Calculated properties

CdPt$_5$Co$_4$ in P4/mmm, tetragonal, same cell size and shape as Co$_4$Pt$_5$Zn by DFT-PBEsol → DOS within ~0.2 eV of E$_F$ 1.010 states/eV per atom, spin polarisation in the vicinity of the Fermi level -56.68 %, maximum spin magnetic moment on a single atom 1.820 Bohr magnetons, orbital moment of the most magnetic element 0.076 Bohr magnetons
Zr$_5$N$_4$ in R$\bar{3}$m, rhombohedral, 15 GPa by DFT-PBEsol → DOS within ~0.2 eV of E$_F$ 0.453 states/eV per atom
Ti$_3$Al (trititanium aluminide) in Pm$\bar{3}$n, cubic by HISS (remark: doubtful: the average over energy may be far from the value at the Fermi level itself, and can even change the other way) → DOS within ~0.2 eV of E$_F$ 0.998 states/eV per atom
NiPt$_2$Fe in P4/mmm, tetragonal, (001) biaxial strain, ε = -1.5% by HISS → DOS within ~0.2 eV of E$_F$ 0.209 states/eV per atom, spin polarisation in the vicinity of the Fermi level -20.38 %, maximum spin magnetic moment on a single atom 3.753 Bohr magnetons
Cu$_3$Mg$_2$Si in R$\bar{3}$m, rhombohedral by rev-vdW-DF2 → DOS within ~0.2 eV of E$_F$ 0.254 states/eV per atom
LaYNi2Ge4 in Amm2, +1.5% biaxial strain in the (001) plane by DFT (r2SCAN) → DOS within ~0.2 eV of E$_F$ 0.433 states/eV per atom, energy difference ΔE with respect to the unstrained lattice 3.410 meV/atom, average in-plane normal stress (+ tensile, − compressive) 2.049 GPa
NbRbCs$_2$OF$_5$ in I4mm, tetragonal by DFT (r2SCAN) → DOS within ~0.2 eV of E$_F$ 0.552 states/eV per atom
InAg$_2$Ni$_3$ in C2, monoclinic, 20 GPa by DFT-PBEsol → DOS within ~0.2 eV of E$_F$ 0.652 states/eV per atom
MoV$_2$CrN$_4$ in P$\bar{3}$m1, trigonal, (0001) biaxial strain, ε = -1% by SCAN+rVV10 → DOS within ~0.2 eV of E$_F$ 0.333 states/eV per atom, energy difference ΔE with respect to the unstrained lattice 4.371 meV/atom, average in-plane normal stress (+ tensile, − compressive) -8.314 GPa
Rh$_6$Ru$_2$Cr in C2/m, monoclinic, (001) biaxial strain, ε = +2.4% by HSEsol → DOS within ~0.2 eV of E$_F$ 0.771 states/eV per atom, energy difference ΔE with respect to the unstrained lattice 28.08 meV/atom, average in-plane normal stress (+ tensile, − compressive) 13.67 GPa
Pt3Al in Pm-3m, +0.8% biaxial strain in the (110) plane by MN12-SX → DOS within ~0.2 eV of E$_F$ 0.499 states/eV per atom, average Fermi velocity 5.249 10⁵ m/s
MoNbHfS$_6$ in R3, rhombohedral by r2SCAN+SOC (remark: not the ground state) → DOS within ~0.2 eV of E$_F$ 0.347 states/eV per atom, maximum spin magnetic moment on a single atom 1.750 Bohr magnetons, magnitude of the largest atomic orbital magnetic moment 0.040 Bohr magnetons
Al$_3$Rh$_4$Mg in Cmmm, orthorhombic, +1.5% (001) biaxial strain, out-of-plane dimension fixed by DFT-PBEsol → DOS within ~0.2 eV of E$_F$ 0.186 states/eV per atom, energy difference ΔE with respect to the unstrained lattice 7.639 meV/atom, average in-plane normal stress (+ tensile, − compressive) 6.134 GPa
AgCoVNb$_5$ in Pmm2, orthorhombic by DFT-PBEsol → DOS within ~0.2 eV of E$_F$ 1.054 states/eV per atom
MoFeY$_2$CSi$_2$ in Cm, monoclinic by DFT (r2SCAN) → DOS within ~0.2 eV of E$_F$ 0.601 states/eV per atom
ScIrBa$_2$O$_6$ in Fm$\bar{3}$m, cubic by BLYP → DOS within ~0.2 eV of E$_F$ 0.428 states/eV per atom, spin polarisation in the vicinity of the Fermi level -27.17 %, maximum spin magnetic moment on a single atom 0.961 Bohr magnetons
Ag$_3$Mo$_5$ in C2/m, monoclinic by WC → DOS within ~0.2 eV of E$_F$ 0.868 states/eV per atom
Cu$_4$CoNb in F$\bar{4}$3m, cubic by DFT-PBEsol → DOS within ~0.2 eV of E$_F$ 0.426 states/eV per atom, shear modulus (VRH average) 77.81 GPa, polycrystalline Young's modulus (Hill) 206.5 GPa, single-crystal elastic constant C11 322.6 GPa, single-crystal elastic constant C12 137.7 GPa, single-crystal elastic constant C44 69.32 GPa
TaNbPd6 in P-6m2, +1% biaxial strain in the (11-20) plane by DFT (r2SCAN) → DOS within ~0.2 eV of E$_F$ 0.486 states/eV per atom, energy difference ΔE with respect to the unstrained lattice 3.639 meV/atom, average in-plane normal stress (+ tensile, − compressive) 3.811 GPa
Ga$_2$Co$_2$Ge in P$\bar{3}$m1, trigonal, +2% (0001) biaxial strain, out-of-plane dimension fixed by DFT (LDA) → DOS within ~0.2 eV of E$_F$ 0.718 states/eV per atom
AuPdSb$_2$ in P$\bar{3}$m1, trigonal by mBEEF → DOS within ~0.2 eV of E$_F$ 0.392 states/eV per atom, average Fermi velocity 7.991 10⁵ m/s
SnGa$_3$Zn$_4$Sr$_2$ in P$\bar{4}$m2, tetragonal, 6 GPa by DFT-PBEsol → DOS within ~0.2 eV of E$_F$ 0.314 states/eV per atom
Pd6Si in P4/mmm, at 4 GPa by DFT (LDA) → DOS within ~0.2 eV of E$_F$ 0.585 states/eV per atom
Al$_4$Ni$_5$W in P4/mmm, tetragonal, (001) biaxial strain, ε = +1.5% by DFT (r2SCAN) → DOS within ~0.2 eV of E$_F$ 0.586 states/eV per atom, energy difference ΔE with respect to the unstrained lattice 4.015 meV/atom, average in-plane normal stress (+ tensile, − compressive) 3.447 GPa
Au$_3$Ag$_5$ in P2/m, monoclinic by DFT (LDA) → DOS within ~0.2 eV of E$_F$ 0.262 states/eV per atom
Ag$_3$AuSr$_4$ in Pmm2, orthorhombic by SCAN+rVV10 → DOS within ~0.2 eV of E$_F$ 0.594 states/eV per atom
RuZrTi$_2$N$_4$ in P$\bar{6}$m2, hexagonal, same cell size and shape as Ti$_2$MoRuN$_4$ by DFT-PBEsol → DOS within ~0.2 eV of E$_F$ 0.546 states/eV per atom
CuIrWTi in Pm, monoclinic by EV93 → DOS within ~0.2 eV of E$_F$ 0.609 states/eV per atom
Hg$_3$Pt$_3$La$_2$ in Amm2, orthorhombic by DFT-PBEsol → DOS within ~0.2 eV of E$_F$ 0.527 states/eV per atom
AgCu2Sn4 in R-3m by hybrid DFT (HSE06) → DOS within ~0.2 eV of E$_F$ 0.358 states/eV per atom
Fe$_2$Cd$_2$Ge$_2$N in C2/m, monoclinic by DFT (r2SCAN) → DOS within ~0.2 eV of E$_F$ 0.428 states/eV per atom
Cu$_2$InSb in P2$_1$/m, monoclinic by SG4 → DOS within ~0.2 eV of E$_F$ 0.319 states/eV per atom